Calculated properties

| Formula | Symmetry | Method | Result |
|---|---|---|---|
| Li3Sn3Ge2 | P63/mcm | r2SCAN, from the optical spectrum | plasma energy of the free electrons 6.16 eV |
| Ag3Ga3W2O12 | Ia-3d | r2SCAN+U | volume 12.5 Å³/atom |